Computed values

* α-cristobalite SiO2(101) with 4.9 single silanols per nm², adsorbed product of the step O-SiH(NMe2)2* + O3 → O-SiH(NMe2)(NMeCH2-OOOH)* (earlier: SiH(NMe2)3 binds at O-H and loses NMe2 as HNMe2), coverage 0.61 per nm²: r2SCAN on r2SCAN+rVV10 geometries (remark: the product may have lower forms) shift of the vacuum level by the adsorbate (relative to the adsorbate-free surface) -0.54 eV
* ZnSe (zinc(II) selenide), H interstitial, μ_tot(q = +1) = 0 μB, μ_tot(q = 0) = 1 μB: DD-r2SCAN (remark: one charge is never the lowest (negative U)) mass-weighted displacement ΔQ between the charge states (+1/0) 8.18 amu^½ Å, largest displacement of an atom between the charge states (+1/0) 2.38 Å
* Ru(0001), with a quarter layer of O in hcp hollows (2×2), band of the rock of CH3 bonded to O (2 modes per cell) at the reacting site after the step MeOH → OMe* + H* (MeOH dissociates at a bond to H), 1.0 nm² cell: rev-vdW-DF2 (remark: such values missed their lab check in r2SCAN+rVV10; the product may have lower forms) harmonic wavenumber (intensity-weighted mean) 1116 cm-1
* hydroxylated monoclinic HfO2(-111), with 2.3 terminal OH and 2.3 bridging OH per nm², band of the O-H stretch of OH bonded to Hf and Mo (one mode per cell) at the reacting site after the step O-MoF5* + H2O → O-MoF4(OH)* + HF (earlier: MoF6 binds at O-H and loses F as HF), 1.3 nm² cell: DFT-PBEsol (remark: such values missed their lab check in r2SCAN+rVV10; other bonds also changed, which the equation doesn't show; the product may have lower forms) harmonic wavenumber 3654 cm-1